When intermetallic Y₄CoAg (100) (C2/c) (4.1 Å thick) is calculated with BEEF-vdW (remark: doubtful: it includes the strain energy of another functional's geometry), the γ_surf is 1.31 J/m2.